Calculated properties

| Compound | Space group | Theory | Remark | Result | experiment |
|---|---|---|---|---|---|
| ScAuGa | P63mc, No. 186 | PET-MAD-S 1.6 (machine-learned potential) | - | elastic stiffness c44 46.30 GPa; ν (Hill average) 0.308; aggregate compressional wave velocity VP 3.944 km s⁻¹; transverse elastic wave velocity in the polycrystal 2.079 km s⁻¹; elastic Debye temperature θD 261.8 K | - |
| B2 TiRu | Pm-3m | DFT-LDA | - | elastic stiffness c44 94.22 GPa; ν (Hill average) 0.296; aggregate compressional wave velocity VP 6.729 km s⁻¹; transverse elastic wave velocity in the polycrystal 3.622 km s⁻¹; elastic Debye temperature θD 502.1 K | - |
| Co2PtPd | P4mm, No. 99 | EAM (force field) | - | elastic stiffness c44 97.07 GPa | - |
| Mn3Fe3Sn2N2 | P-4m2, No. 115 | PET-OMat-S (machine-learned potential) | - | elastic stiffness c44 43.33 GPa | - |
| Cd6SSe4Te | P3m1 | MACE-MPA-0 (machine-learned potential) | - | elastic stiffness c44 11.67 GPa; ν (Hill average) 0.347; aggregate compressional wave velocity VP 3.321 km s⁻¹; transverse elastic wave velocity in the polycrystal 1.609 km s⁻¹; elastic Debye temperature θD 172.0 K | - |
| La5YO9 | R3, No. 146 | SevenNet-0 (machine-learned potential) | - | elastic stiffness c44 47.80 GPa; ν (Hill average) 0.384; aggregate compressional wave velocity VP 4.836 km s⁻¹; transverse elastic wave velocity in the polycrystal 2.098 km s⁻¹; elastic Debye temperature θD 279.1 K | - |
| Co3Ni4Cu | P4mm, No. 99 | PET-OMat-S (machine-learned potential) | - | elastic stiffness c44 124.2 GPa | - |
| K2AgF4 | I4/mmm, No. 139 | PET-MAD-S 1.6 (machine-learned potential) | - | elastic stiffness c44 15.01 GPa; ν (Hill average) 0.344; aggregate compressional wave velocity VP 4.302 km s⁻¹; transverse elastic wave velocity in the polycrystal 2.099 km s⁻¹; elastic Debye temperature θD 270.4 K | - |
| In2AlSb2As | P3m1 | GGA-PBEsol | - | elastic stiffness c44 21.19 GPa | - |
| ordered Cd0.5Zn0.5SnO3 | R3, No. 146 | SevenNet-0 (machine-learned potential) | - | elastic stiffness c44 19.77 GPa; ν (Hill average) 0.382; aggregate compressional wave velocity VP 5.160 km s⁻¹; transverse elastic wave velocity in the polycrystal 2.259 km s⁻¹; elastic Debye temperature θD 325.2 K | - |
| InGaAl4Sb6 | P3m1, No. 156 | PET-OMat-S (machine-learned potential) | - | elastic stiffness c44 22.82 GPa | - |
| Fe4Ni | I4/mmm | MEAM (force field) | - | elastic stiffness c44 110.8 GPa; ν (Hill average) 0.327 | - |
| CoHfO3 | R-3, No. 148 | PET-OMat-S (machine-learned potential) | - | elastic stiffness c44 53.19 GPa; ν (Hill average) 0.327; aggregate compressional wave velocity VP 5.335 km s⁻¹; transverse elastic wave velocity in the polycrystal 2.705 km s⁻¹; elastic Debye temperature θD 397.5 K | - |
| Al5B2N7 | R3m, No. 160 | PET-OMat-S (machine-learned potential) | - | elastic stiffness c44 106.1 GPa; ν (Hill average) 0.296; calculated Vickers hardness (empirical relation) 15.18 GPa; aggregate compressional wave velocity VP 10.38 km s⁻¹; transverse elastic wave velocity in the polycrystal 5.580 km s⁻¹; elastic Debye temperature θD 880.4 K | - |
| In2CS | R3m | vdW-DF2 | - | elastic stiffness c44 15.33 GPa | - |
| ordered In0.5Ga0.5AlS3 | R3, No. 146 | MACE-MPA-0 (machine-learned potential) | - | elastic stiffness c44 26.30 GPa; ν (Hill average) 0.328; aggregate compressional wave velocity VP 5.894 km s⁻¹; transverse elastic wave velocity in the polycrystal 2.983 km s⁻¹; elastic Debye temperature θD 373.1 K | - |
| fcc Ag | - | rSCAN | - | elastic stiffness c44 47.25 GPa; ν (Hill average) 0.367; aggregate compressional wave velocity VP 3.765 km s⁻¹; transverse elastic wave velocity in the polycrystal 1.725 km s⁻¹; elastic Debye temperature θD 224.0 K | C44 46.1 GPa (single crystal), Poisson's ratio 0.38 (fcc), longitudinal speed of sound 3.7 km/s (isotropic material), transverse speed of sound 1.6 km/s (isotropic), Debye temperature 215 K (fcc) |
| KGdCo2O6 | P4/mmm | MACE-MPA-0 (machine-learned potential) | - | elastic stiffness c44 86.01 GPa; ν (Hill average) 0.305; aggregate compressional wave velocity VP 6.136 km s⁻¹; transverse elastic wave velocity in the polycrystal 3.250 km s⁻¹; elastic Debye temperature θD 484.8 K | - |
| ordered Zr0.5Ti0.5CoP | P-4m2, No. 115 | PET-OMat-S+D3(BJ) (machine-learned potential) | - | elastic stiffness c44 99.33 GPa; ν (Hill average) 0.265; aggregate compressional wave velocity VP 7.191 km s⁻¹; transverse elastic wave velocity in the polycrystal 4.068 km s⁻¹; elastic Debye temperature θD 559.2 K | - |
| SrGaAl2Si | P-3m1, No. 164 | PET-MAD-S 1.6 (machine-learned potential) | - | elastic stiffness c44 17.86 GPa; ν (Hill average) 0.317; aggregate compressional wave velocity VP 4.970 km s⁻¹; transverse elastic wave velocity in the polycrystal 2.572 km s⁻¹; elastic Debye temperature θD 300.3 K | - |
| CoAu2InBi | P3m1, No. 156 | SevenNet-l3i5 (machine-learned potential) | - | elastic stiffness c44 8.14 GPa; ν (Hill average) 0.393; aggregate compressional wave velocity VP 2.065 km s⁻¹; transverse elastic wave velocity in the polycrystal 0.867 km s⁻¹; elastic Debye temperature θD 102.8 K | - |
| B2 YAu | Pm-3m, No. 221 | GGA-PBE | - | elastic stiffness c44 33.63 GPa; ν (Hill average) 0.331; aggregate compressional wave velocity VP 3.567 km s⁻¹; transverse elastic wave velocity in the polycrystal 1.795 km s⁻¹; elastic Debye temperature θD 209.5 K | - |
| CsSnClBr2 | P4/mmm, No. 123 | MACE-MPA-0+D3(BJ) (machine-learned potential) | - | elastic stiffness c44 7.28 GPa | - |
| TiMo3N4 | P-6m2 | MACE-MPA-0 (machine-learned potential) | - | elastic stiffness c44 153.3 GPa; ν (Hill average) 0.291; aggregate compressional wave velocity VP 8.574 km s⁻¹; transverse elastic wave velocity in the polycrystal 4.658 km s⁻¹; elastic Debye temperature θD 719.8 K | - |
| TiS2 | I-42d, No. 122 | MACE-MPA-0 (machine-learned potential) | - | elastic stiffness c44 9.00 GPa; ν (Hill average) 0.227; aggregate compressional wave velocity VP 3.333 km s⁻¹; transverse elastic wave velocity in the polycrystal 1.980 km s⁻¹; elastic Debye temperature θD 216.6 K | TiS2 (P-3m1): Debye temperature 234 K (powder, calorimetric, from T^3 term, counting one atom per formula unit, low-temperature heat capacity) |
| AlGa2SbAs2 | P3m1 | GGA-PBEsol | doubtful | elastic stiffness c44 32.59 GPa; ν (Hill average) 0.288; calculated Vickers hardness (empirical relation) 4.694 GPa; aggregate compressional wave velocity VP 4.611 km s⁻¹; transverse elastic wave velocity in the polycrystal 2.518 km s⁻¹; elastic Debye temperature θD 287.0 K | - |
| Nb2AsP | P-6m2 | MACE-MPA-0 (machine-learned potential) | - | elastic stiffness c44 144.5 GPa; ν (Hill average) 0.248; aggregate compressional wave velocity VP 6.706 km s⁻¹; transverse elastic wave velocity in the polycrystal 3.884 km s⁻¹; elastic Debye temperature θD 505.4 K | - |
| InGaNAs | P3m1, No. 156 | SevenNet-l3i5 (machine-learned potential) | - | elastic stiffness c44 17.58 GPa; ν (Hill average) 0.336; calculated Vickers hardness (empirical relation) 3.674 GPa; aggregate compressional wave velocity VP 4.129 km s⁻¹; transverse elastic wave velocity in the polycrystal 2.052 km s⁻¹; elastic Debye temperature θD 254.1 K | - |
| GeTi2C2Sn | P3m1 | PET-MAD-S 1.6 (machine-learned potential) | - | elastic stiffness c44 43.32 GPa | - |
| face-centered cubic Au | - | GGA-PBE | - | elastic stiffness c44 36.52 GPa | C44 42 GPa (fcc) |
| TaTiN2 | P-6m2, No. 187 | MACE-MPA-0 (machine-learned potential) | - | elastic stiffness c44 52.62 GPa; ν (Hill average) 0.320; aggregate compressional wave velocity VP 6.826 km s⁻¹; transverse elastic wave velocity in the polycrystal 3.512 km s⁻¹; elastic Debye temperature θD 536.5 K | - |
| ordered In0.5GaAl0.5O3 | R3, No. 146 | MACE-MPA-0 (machine-learned potential) | - | elastic stiffness c44 72.32 GPa; ν (Hill average) 0.307; aggregate compressional wave velocity VP 7.013 km s⁻¹; transverse elastic wave velocity in the polycrystal 3.704 km s⁻¹; elastic Debye temperature θD 564.8 K | - |